Simulation summary

[DFT (PBE)] Ni2InSb (Pmn21), -0.75% uniaxial strain along [010]: lattice constant a = 3.795 Å, lattice constant b = 6.106 Å, lattice constant c = 5.905 Å, density = 8.591 g/cm³, mean distance to the nearest neighbour = 2.569 Å, shortest distance from Ni to its first shell of neighbours = 2.501 Å